Calculated properties

perovskite (CaTiO3)_8 containing 3 Ca-site La and 3 Ti-site Al, one quasi-random cell, stress-free by r²SCAN+rVV10 (remark: not checked against measurements; the perovskite cell's tilts and polarity may come from its cation order) -> relative energy ΔE referenced to 0.625 perovskite CaTiO3 and 0.375 perovskite LaAlO3 66.0 meV per formula unit